r2SCAN+rVV10 gives the anatase modification of TiO$_{2}$ ((101) film, +1% epitaxial strain, C2/m structure) (remark: not checked against measurements) an elastic strain energy relative to the stress-free state of 6.5 meV per formula unit and an average in-plane stress (tensile positive) of 2.9 GPa.